Computed values

Formula, Symmetry, System, Method, Remark, Result
"indium zinc oxide (amorphous, 1 In per 3 Zn)", -, "Zn atom (bonded to 5 O; 3.88 Å from the defect) at an O vacancy holding one H (charge +1; as H on metal; the missing O was bonded to 1 In and 3 Zn; nearest metals In at 1.9 Å, Zn at 2.0 Å, Zn at 2.0 Å, Zn at 2.3 Å and Zn at 3.4 Å)", r²SCAN, "not checked against measurements; a learned potential made the glass; includes a lasting rearrangement of the glass; without the cell's charged background, about 0.2 eV higher per unit of positive charge; with the core hole its sign may differ", "initial-state Zn 1s binding energy relative to the average for zinc in the defect-free film 0.04 eV; initial-state contribution to the Zn 1s binding energy shift, referenced to the same atom with no defect present 0.20 eV"
capture of a free electron by vapor-phase RuO2(OH) with dissociation to RuO2⁻ + OH, -, -, PBE0-D3(BJ)//ωB97X-D3(BJ), not checked against measurements, thermochemical reaction threshold ΔE(0 K) 0.97 eV
4H-SiC, -, "hydrogen interstitial (H_i), at the global minimum of its migration energy profile", GGA-PBEsol, a rival form or path lies close; not checked against measurements, "lowest principal value of the elastic dipole tensor for q = +1, E_F = E_VBM (positive = expansive) -0.3 eV; intermediate principal double-force moment of the defect (elastic dipole, positive = expansive), charge +1, Fermi level at the top of the valence band 2.2 eV; largest elastic dipole eigenvalue at charge +1, Fermi energy at the valence-band maximum (positive if the lattice expands) 6.6 eV"
"β-Si3N4(0001) with 6.0 OH and 6.0 NH per nm², carrying the product of O-H* + Ru(EtCp)2 → O-Ru(EtCp)* + EtCpH", -, "reaction Ru(EtCp)* + H2 → RuH(EtCp)* + H* (with that H on an atom that held the fragment), 1.50 nm² surface unit cell", r2SCAN+rVV10, not checked against measurements; includes a rearrangement of the surface; the slab has a lower form, ΔE‡ (from the adsorbed state) 0.98 eV
fluorite PtAl2(110) roughened by a half-monolayer strip of its own atoms between two straight steps, -, "distance between step edges ≈ 11.8 Å, surface repeat unit of 99 Å²", r2SCAN + Boltzmann transport, this method missed its lab check on pure metals, "1 − p, with p the Fuchs specularity parameter (0 for specular reflection) 0.617; thickness-normalized surface resistivity contribution, Δρ·t per surface, thick film, current-direction average 8.97 μΩ cm nm; thick-film resistivity increase times thickness per surface for current along [1-10], parallel to the steps 6.18 μΩ cm nm; surface-induced resistivity increment times thickness, Δρ_s·d, per surface (thick film, transport along [001], perpendicular to the steps) 11.73 μΩ cm nm"
Ge(NH2) + F⁻ channel of DEA to gaseous GeF(NH2), -, -, ωB97M-V//ωB97X-D3(BJ), not checked against measurements, thermochemical reaction threshold ΔE(0 K) 2.18 eV
undercoordinated C atom with three Si neighbours near the interface of 4H-SiC/SiO2 on the polar faces of the 4H-SiC, -, "0.8 Å into the 4H-SiC from interface 2, the C face, (000-1), of 4H-SiC against SiO2, total charge 0, reaction: C• + H2O → C-OH + H", r²SCAN, "one path at one site in one model; the released atom ends up bonded, not free; an end point may not be fully relaxed; not checked against measurements", "transition-state energy, E_TS, with the bare neutral dangling bond and H2O in the gas phase as the energy zero 2.65 eV; FS energy referenced to the separated reactants, neutral dangling bond and gas-phase H2O 1.84 eV"
Rh, Fm-3m, Pd on Rh's site at the intrinsic stacking fault on (111), RPBE on r2SCAN geometries, not checked against measurements, segregation energy at the site closest to the fault plane (negative = bound) -0.028 eV
clean W(110), -, "reaction Ru(EtCp)2 → Ru(EtCp)* + EtCp* (Ru(EtCp)2 = bis(ethylcyclopentadienyl)ruthenium) at a full inhibitor layer of acetic acid (bound by AcOH → C2H3O2* + ½ H2; 7.4 per nm²), 1.48 nm² supercell, gas pressure 10 Pa", transition-state theory on optB88-vdW//r2SCAN+rVV10, "not checked against measurements; a surface atom is drawn up, over an unknown barrier; from a constrained structure, not a true saddle; its electronic state is in doubt; the inhibitors move aside, over an unknown barrier; with estimated vibrations", log10 of the rate constant from the adsorbed state in s⁻¹ at 250 °C -81.2
WSi2, I4/mmm, "slip by 1/2[1-11] on (110), d = 2.27 Å between the atomic planes on either side of the cut", PBEsol on r2SCAN geometries, not checked against measurements, unstable SFE with both in-plane and out-of-plane relaxation 2042 mJ/m²
dissociation of HCO* into CH* and O* on Si-terminated hexagonal MoSi2(10-11), -, -, rev-vdW-DF2, not checked against measurements, reaction energy for separately adsorbed reactants and products -1.00 eV
gaseous ZrClBr2, -, name: dibromochlorozirconium, ωB97M-V without VV10//ωB97X-D3(BJ), not checked against measurements, orientationally averaged static electronic polarizability 15.0 Å3